Computed values

## CHf2N (P4/nmm, no. 129)
PBEsol results
density of states within about 0.2 eV of the Fermi level: 0.189 states/eV per atom

## NNiSiSr(1 0 0) surface (P4/nmm, no. 129), 3.7 Å thick layer
r2SCAN results
density of states within about 0.2 eV of the Fermi level: 0.238 states/eV per atom

## Co2Pd(10-10) surface (P-62m, no. 189), 15.5 Å thick layer
PBEsol results
density of states within about 0.2 eV of the Fermi level: 1.039 states/eV per atom
spin polarisation near the Fermi level: -71.15 %
largest spin moment on one atom: 2.000 μB

## Ru4V5W (P4/mmm, no. 123)
LDA results
density of states within about 0.2 eV of the Fermi level: 1.220 states/eV per atom

## Hf3Ru2Ir (P4/mmm)
rev-vdW-DF2 results
density of states within about 0.2 eV of the Fermi level: 0.516 states/eV per atom

## AuBa2Cu (Fm-3m, no. 225)
v2-sregTM results
density of states within about 0.2 eV of the Fermi level: 0.946 states/eV per atom
mean Fermi velocity: 4.694 10⁵ m/s

## Ge2Sn(1 0 0) surface (C2/m, no. 12), H-capped slab of thickness 18.9 Å
PBEsol+D3(BJ) results
density of states within about 0.2 eV of the Fermi level: 0.018 states/eV per atom

## Heusler MgPd2Sb
r2SCAN results
density of states within about 0.2 eV of the Fermi level: 0.299 states/eV per atom
mean Fermi velocity: 8.610 10⁵ m/s